Simulation summary

electron-induced heterolytic cleavage of gas-phase RhS into the Rh cation and the S anion by B2GP-PLYP-D3(BJ)//ωB97X-D3(BJ) (remark: not checked against measurements; an atom's spin-orbit lowering may be too small) → thermodynamic energy threshold E_thr at 0 K 9.12 eV
gas-phase dissociative ionization e⁻ + TaEtCl → TaEt + Cl⁺ + 2 e⁻ by CCSD(T)//ωB97X-D3(BJ) (remark: not checked against measurements; a ground state's spin is unsure; spin-contaminated) → thermodynamic energy threshold E_thr at 0 K 18.04 eV
gas-phase dissociative electron attachment e⁻ + InMe → In + CH3⁻ by r2SCAN-D4//ωB97X-D3(BJ) (remark: not checked against measurements) → thermodynamic energy threshold E_thr at 0 K 2.15 eV
gas-phase dissociative ionization e⁻ + MgH(OiPr) → MgH + OiPr⁺ (rearranged) + 2 e⁻ by B2GP-PLYP-D3(BJ)//ωB97X-D3(BJ) (remark: not checked against measurements) → thermodynamic energy threshold E_thr at 0 K 9.85 eV
gas-phase ion-pair formation e⁻ + Re(NMe2) → Re⁺ + NMe2⁻ + e⁻ by r2SCAN-D4//ωB97X-D3(BJ) (remark: not checked against measurements) → thermodynamic energy threshold E_thr at 0 K 9.35 eV
electron-attachment-induced dissociation of gaseous SnI into I⁻ and a neutral tin atom by B2GP-PLYP-D3(BJ)//ωB97X-D3(BJ) (remark: not checked against measurements; an atom's spin-orbit lowering may be too small) → thermodynamic energy threshold E_thr at 0 K -0.09 eV
the gas-phase dissociative ionization e⁻ + Co(CO)(NO)(NCMe) → Co(CO)(NCMe)⁺ + NO + 2 e⁻, NCMe: acetonitrile by PBE0-D3(BJ)//ωB97X-D3(BJ) (remark: not checked against measurements) → thermodynamic energy threshold E_thr at 0 K 7.32 eV
dissociative attachment of a free electron to Ge(O)H2 (gas phase, products Ge(O)H⁻ and H) by B2GP-PLYP-D3(BJ)//ωB97X-D3(BJ) (remark: not checked against measurements) → thermodynamic energy threshold E_thr at 0 K 0.73 eV
the gas-phase dissociative electron attachment e⁻ + Ti(allyl)Cl3 → Ti(allyl)Cl2 + Cl⁻ by ωB97M-V//ωB97X-D3(BJ) (remark: not checked against measurements) → thermodynamic energy threshold E_thr at 0 K -0.25 eV
gas-phase dissociative electron attachment e⁻ + SiCl(NMe2)3 → SiCl(NMe2)2⁻ + NMe2 by B2GP-PLYP-D3(BJ)//ωB97X-D3(BJ) (remark: not checked against measurements) → thermodynamic energy threshold E_thr at 0 K 2.65 eV
gas-phase ion-pair formation e⁻ + Hf(NMe2)2(NEtMe) → Hf(NMe2)2⁻ + NEtMe⁺ (rearranged) + e⁻ by ωB97M-V//ωB97X-D3(BJ) (remark: not checked against measurements) → thermodynamic energy threshold E_thr at 0 K 8.89 eV
the gas-phase ion-pair formation e⁻ + Rh(thd)(CO) → Rh(thd)⁻ + CO⁺ + e⁻, thd: 2,2,6,6-tetramethyl-3,5-heptanedionato by PBE0-D3(BJ)//ωB97X-D3(BJ) (remark: not checked against measurements; a ground state's spin is unsure) → thermodynamic energy threshold E_thr at 0 K 15.68 eV